Simulation summary

| crystal | theory | remark | activation barrier from the adsorbed reactant [eV] | energy of the transition state relative to the gas-phase reactant [eV] |
|---|---|---|---|---|
| the reaction CH3NCH2* → CH2NCH2* + H* on Cu(111) | rev-vdW-DF2 | this method missed its lab check | 1.13 | 0.35 |